1. ordered InTe0.5Se0.5 (space group Pm): DFT (r2SCAN) density 5.28 g/cm^3, energy relative to the most stable decomposition products 9 meV per atom, cohesion energy 2.97 eV/atom
2. TaRuP (space group Pnma): DFT (r2SCAN) compression modulus 285 GPa
3. L21 Co2NbAl: r2SCAN+rVV10 compression modulus 206 GPa
4. Nb8FeRh23 (space group P4/mmm): DFT (r2SCAN) mean atomic volume 14.4 Å^3/atom